Simulation summary

Task: estimate the LAK on r2SCAN geometries result for an O atom (neighbours Ga at 1.92 Å (which has 4 O), Zn at 2.03 Å (4 O), Zn at 2.07 Å (3 O), In at 2.12 Å (5 O); 2.48 Å from the defect) at an O vacancy (charge 0; the missing O was bonded to 2 In and 1 Zn; nearest metals Zn at 1.7 Å, In at 1.9 Å, In at 2.4 Å, Zn at 2.9 Å and Zn at 3.1 Å) in InGaZnO₄ (amorphous, quench rate = 270 K/ps) (remark: such values missed their lab check; a learned potential made the glass).
Answer: C_Q(¹⁷O) -2.52 MHz and quadrupolar asymmetry parameter ηQ 0.59